Computed values

| formula | theory | remark | E_a from the adsorbed reactant [eV] |
|---|---|---|---|
| decomposition of surface-bound HCO to surface-bound CO and hydrogen adatom on Mo(110) | rev-vdW-DF2 | this method missed its lab check | 0.67 |